An O atom (neighbours Zn at 1.87 Å (which has 4 O), Ga at 1.89 Å (4 O), In at 2.21 Å (6 O); 2.16 Å from the defect) at an O vacancy holding two H (charge 0; as two H on metals; the missing O was bonded to 1 In and 2 Ga; nearest metals Ga at 2.0 Å, Ga at 2.0 Å, In at 2.4 Å, Zn at 2.9 Å and Zn at 3.0 Å) in InGaZnO4 in the amorphous state was studied in r2SCAN ΔSCF (remark: not checked against measurements; a learned potential made the glass), where its ΔEB(O 1s) with respect to the pristine-film O average equals -0.21 eV.